At the hybrid DFT (HSE06) level, δ′-Ti2N (I41/amd) (+2.4% uniaxial strain along [001]) shows a density of electronic states g(E) within roughly 0.2 eV on either side of the Fermi level of 0.274 states/eV per atom.
At the GW (G0W0 from HSE06) level, orthorhombic Cu2GeS2Te (Imm2, orthorhombic) shows a calculated band gap of 0.94 eV.
At the DFT-PBEsol level, Sr2RuAlO6 (Fm-3m) (remark: not the ground state) shows a density of electronic states g(E) within roughly 0.2 eV on either side of the Fermi level of 0.340 states/eV per atom, a degree of spin polarisation around EF of 9.45 % and a highest spin moment of any atom of 1.497 μ_B.
According to DFT-PBEsol, Zn2In2GaGe (P1) (-1.6% biaxial strain in the (001) plane) has a mean atomic volume of 19.1 Å³ per atom.
At the DFT-PBEsol level, Mn2IrO4 (P2/m) shows a Hill shear modulus of 47.98 GPa, a VRH-averaged elastic modulus E of 129.9 GPa, a highest spin moment of any atom of 4.149 μ_B, a polycrystalline Poisson's ratio ν (Hill average) of 0.354, a longitudinal wave velocity of the polycrystalline aggregate of 5.132 km s⁻¹ and a transverse elastic wave velocity in the polycrystal of 2.441 km s⁻¹.
According to rigid-ion Morse (force field), orthorhombic BaCaSn2O6 (barium calcium tin oxide) (Amm2, orthorhombic) (remark: without LO-TO splitting) has a highest phonon wavenumber at q = 0 (without LO–TO splitting) of 786 cm^-1.
At the DFT-PBEsol level, Zr12Al5GaN6 (P-62m) shows a mean atomic volume of 16.0 Å³ per atom.
According to hybrid DFT (HSE06), rhombohedral Cs3TlF4 (cesium thallium fluoride) (R3m, rhombohedral) has an electron band mass of 0.63 m_0.